Calculations on the reaction O-H* + HfCp2Cl2 → O-Hf(C5H5)Cl2* + CpH (HfCp2Cl2 = dichlorobis(cyclopentadienyl)hafnium) on β-Si₃N₄(0001) with surface group densities of 6.0 nm⁻² (OH) and 6.0 nm⁻² (NH) (A = 1.50 nm², P = 10 Pa) with transition-state theory on ωB97M-V//r2SCAN+rVV10 (remark: r2SCAN+rVV10 missed its lab check on sticking probabilities; the slab has a lower form; with estimated vibrations) yield a log10 of the first-order rate constant for reaction of the adsorbed species, in s⁻¹, at 250 °C of -4.4.
Calculations on a Si atom (bonded to H and 3 Cl) of intact adsorbed SiHCl3 on bare (110)-oriented molybdenum surface (adsorbate coverage of 0.89 per nm²) with PBEsol ΔSCF on r2SCAN+rVV10 geometries (remark: its lab check passed, but had no case like this; at best metastable, as a reacted form is lower) yield a Si 2p3/2 core-electron binding energy (CEBE) from EF on a scale anchored to one measured line of 102.78 eV.
Calculations on missing oxygen atom in the amorphous In₂O₃ network (simulation cell of 180 atoms, sample ID 2) with HSE06 (relaxed in HSE06) (remark: a learned potential made the glass; not checked against measurements; corrected for the glass's own relaxation) yield a migration energy for long-range transport measured from the global-minimum site, charge state +2 of 0.99 eV.
With rev-vdW-DF2, we obtain for Ta(CO)₂ on the Al-terminated (110) surface of Al₃Ta a minimum Ta-Ta bond length between adsorbate and surface of 2.61 Å, a closest Ta(ads)–Al(surf) contact of 2.76 Å, a Ta–C bond distance in the adsorbate of 2.10 Å and a C–O bond distance in the adsorbate of 1.17 Å.
With r2SCAN with HSE06 band edges, we obtain for a B atom occupying a Se lattice site in zinc blende ZnSe (using elemental reference phases for the atomic chemical potentials) (remark: not checked against measurements) a defect formation energy at mid-gap of 5.77 eV and a most stable charge state with the Fermi level at midgap of -1 e.
With HSE06-D3(BJ)//r2SCAN+rVV10, we obtain for the reaction C3H9OSi* + H* → C3H10OSi at a full inhibitor layer of (dimethylamino)trimethylsilane (bound by SiMe3(NMe2) + H* → SiC3H9* + C2H7N; 3.9 per nm²) on amorphous Ta₂O₅ with 4.7 OH/nm² (1.27 nm² surface unit cell) (remark: r2SCAN+rVV10 missed its lab check on layers' densities and losses; one patch of a glass that a learned potential made; the slab has a lower form) an energy barrier of 1.28 eV, a reaction energy ΔE, products in the adsorbed state of 0.66 eV, a reaction energy to the separated products of 1.58 eV and a desorption energy of the gaseous by-product of 0.93 eV.
Calculations on the band of the scissor of NH2 bonded to Al (mixed with the scissor of NH2 bonded to Al and Mo; 5 modes per cell) at the reacting site after the step N-H* + MoO2Cl2 → N-MoO2Cl* + HCl on (101̄0) surface of AlN with one NH₂ group bonded to each outermost aluminum and one hydrogen atom to each outermost nitrogen (0.9 nm² supercell) with r2SCAN+rVV10 (remark: not checked against measurements; the product may have lower forms) yield an absolute IR intensity A per cell (E-field perpendicular to the surface) of 56 km/mol.
Calculations on a surface Hf atom (bonded to 6 O, and to Cl of the adsorbate; 1.4 Å below the adsorbate-free surface's top heavy atom; one of 4 alike) beside intact adsorbed HfCl4 on bare m-HfO₂(1̄11) surface (adsorbate coverage of 0.76 per nm²) with r2SCAN ΔSCF on r2SCAN+rVV10 geometries (remark: its lab check passed, but had no case like this; partly dissociated, with a bond stretched by over 18%; its calibration, in a metal, may not carry over; less sure for a transition metal in a compound) yield a binding energy Eb of the hafnium 4f7/2 level with respect to the vacuum level of the surface without adsorbates (calibrated to one measured line) of 21.60 eV.
Calculations on a shorted capacitor of wurtzite AlN (0001) between N-ended VN(111) electrodes (8 cation planes thick, rock-salt VN strained to fit the film, abrupt single-domain model, planes counted from the interface that the polarization points away from) with r2SCAN+rVV10 (remark: not checked against measurements; the electrode is strained by up to 5.6%; an electrode reconstructed) yield an average Bader charge of the cations in cation plane 7 of 2.40 e and an average Bader charge of the cations in cation plane 8 of 2.41 e.
Calculations on a free-standing 0.77 nm diameter [100] nanowire of NiSi (Pnma) (20 atoms per repeat, as Ni10Si10, 300 K, current along the wire) with r2SCAN (remark: not checked against measurements; partly reconstructed from the ideal cut) yield a conductance in the ballistic limit of 2.40 G₀, a ballistic electrical conductance divided by cross-section area of 0.401 ×10¹⁵ S/m², a (G_bal/A)/(G_bal/A)_bulk of 0.619 and a CRTA conductivity divided by the bulk value at identical τ of 0.188.
Calculations on a single Ru adatom on W(100) with r2SCAN+rVV10 (remark: the slab's magnetism may be an artefact) yield a ΔEex (exchange with a surface atom) of 0.555 eV.
Calculations on Zn-doped Al₀.₆₇Sc₀.₃₃N in the planar-constrained layered hexagonal phase (18.8% cation substitution, compensating vacancies at 6.25% of N sites) (unstressed, disorder represented by a single Al₂₃Sc₁₆Zn₉N₄₅ quasirandom cell) with r2SCAN+rVV10 yield an effective coordination number of N of 4.5 and a mean interatomic distance from N to its bonded neighbors of 2.016 Å.
Calculations on SrTiO₃ in the perovskite structure with 1 La and 1 Ga substituting for Sr and Ti, respectively, per 8 f.u. (stress-free P1 structure, one SQS configuration, axes of the pseudocubic cell with a ≤ b ≤ c) with r2SCAN+rVV10 (remark: not checked against measurements; functionals disagree on how polar it is; its symmetry isn't settled; omits the quantum motion that keeps real SrTiO3 non-polar; includes local shifts around the defects) yield an average polar displacement of Ti along a of 0.004 Å, a mean Ti polar displacement along the b axis of 0.014 Å and a mean polar off-centring of titanium along the c axis of 0.014 Å.
Calculations on the monoclinic P21/c phase of HfO₂ with 6.25% of its cations replaced by Y, one adjacent cation plane after another along the c axis of the polar phase, and 1.56% of its O atoms removed for charge neutrality (Hf₃₀Y₂O₆₃ cell at its equilibrium lattice parameters) with r2SCAN (remark: not checked against measurements) yield a mean electronic dielectric constant of 4.48.
Calculations on an N vacancy with added F near the interface of Al2O3 on GaN(0001) (1.5 Å into the GaN from interface 1, the Ga face, (0001), of GaN against Al2O3) with HSE06 (remark: one site in one model; not checked against measurements) yield a F binding energy at fixed charge state q = 0 (free-atom reference, positive = bound) of 4.92 eV.
With r2SCAN, we obtain for a Cl atom occupying a C lattice site adjacent to interstitial H in 4H-silicon carbide (4H polytype, charge 0, on the C site with 4 Si at 1.88 to 1.90 Å, atom: Si with 3 C at 1.85 Å and 3 Si at 2.48 to 2.50 Å, 2.6 Å from the defect) a net Bader charge on Si in the ground state of 1.96 e and a Δq_Bader(Si) relative to the pristine bulk of -0.78 e.